{"formula": "BiSbTl₂", "sg": "R3m", "xc": "PET-OMat-S (machine-learned potential)", "volume [Å³ per atom]": 41.1}